At the HSE06 level, V₂SiO₅ [Fddd] (temperature: 600) (remark: without scattering by spins) shows a lattice thermal conductivity in its best direction at 600 K by the Boltzmann equation in HSE06 of 9.55 W/(m K), a mean lattice thermal conductivity with one isotope of each element at 600 K by the Boltzmann equation in HSE06 of 7.60 W/(m K), a lattice thermal conductivity along a at 600 K by the Boltzmann equation in HSE06 of 9.55 W/(m K), a lattice thermal conductivity along b at 600 K by the Boltzmann equation in HSE06 of 9.10 W/(m K) and a lattice thermal conductivity along c at 600 K by the Boltzmann equation in HSE06 of 4.14 W/(m K).